Calculated properties

Compound & Theory & Remark & Substitutional tungsten energy relative to the most stable tungsten state there [eV] & Relative energy of the substitutional W–vacancy pair on Rh sites, referenced to the most stable W state there [eV] & Relative energy of the W interstitial or interstitialcy, referenced to the most stable W state there [eV] \\
\hline
W diffusion along the Σ5 (001) twist grain boundary in fcc Rh & RPBE & the same calculation in r2SCAN missed its lab check & 0.00 & 1.26 & 1.61 \\